{"compound": "Sc3Hf2TaCo6", "space_group": "Cmmm", "method": "AM05+SOC", "density of states within about 0.4 eV of the Fermi level [states/eV per atom]": 0.874, "largest spin moment on one atom [μB]": 0.624, "largest orbital moment on one atom, in size [μB]": 0.048}
{"compound": "HfTiAg10", "space_group": "I4/mmm", "system": "uniaxially strained by -0.5% along [001]", "method": "DFT-HSE06", "density of states within about 0.4 eV of the Fermi level [states/eV per atom]": 0.469, "energy relative to the unstrained cell [meV/atom]": 0.044, "uniaxial stress, positive in tension [GPa]": -0.284}
{"compound": "B2Al2NP3", "space_group": "P3m1", "system": "-0.5% uniaxial strain along [11-20]", "method": "r2SCAN+D3(BJ)", "density of states within about 0.2 eV of the Fermi level [states/eV per atom]": 0.050}
{"compound": "Fe7Ga3", "space_group": "C2/m", "method": "MACE-MPA-0 (machine-learned potential)", "lowest optical phonon at the zone centre (negative if imaginary) [cm⁻¹]": 82.38}
{"compound": "Pb7S5Se2", "space_group": "R-3m", "system": "at 4 gigapascals", "method": "DFT-r2SCAN", "volume [Å³ per atom]": 25.8}
{"compound": "Y3PdLi2", "space_group": "P4/mmm", "method": "DFT-PBEsol", "density of states within about 0.2 eV of the Fermi level [states/eV per atom]": 1.029}
{"compound": "Ta2CrSi2C5", "space_group": "P3m1", "method": "DFT-PBEsol", "remark": "doubtful", "density [g/cm³]": 7.404, "mean distance to the nearest neighbour [Å]": 1.953, "lattice constant a [Å]": 3.194, "lattice constant c [Å]": 26.92, "mean distance from the Cr site to its 4 nearest neighbours [Å]": 1.939}
{"compound": "BaMoSe3", "space_group": "P63/mmc", "method": "PET-OMat-S (machine-learned potential)", "formation energy [eV per atom]": -1.02}
{"compound": "Pb2Hg2SSe3", "space_group": "R3m", "method": "DFT-PBEsol", "remark": "doubtful: the gap is so narrow that the bands may be crossed or inverted", "calculated band gap [eV]": 0.12}
{"compound": "CoRuHf3Si4", "space_group": "Cm", "method": "DFT-HSE06", "density of states within about 0.2 eV of the Fermi level [states/eV per atom]": 0.409}
{"compound": "K4NiP2", "space_group": "R-3m", "method": "DFT-r2SCAN", "remark": "not the ground state", "largest spin moment on one atom [μB]": 1.012}
{"compound": "Ti2BiAs", "space_group": "R-3m", "system": "lattice fixed to that of Zr2BiAs", "method": "r2SCAN+rVV10", "density of states within about 0.2 eV of the Fermi level [states/eV per atom]": 0.774, "mean Fermi velocity [10⁵ m/s]": 2.405}